Task: estimate the r2SCAN+rVV10 result for GdSb(100) on a Ca(100) substrate.
Answer: work of separation 1.09 J/m², shortest distance across 3.03 Å and contact potential 1.26 eV

Q: What does r2SCAN+rVV10 give for AuZn(100) on a GeAsSe(001) substrate (remark: this method failed a lab check: work of separation)?
A: The work of separation is 0.75 J/m².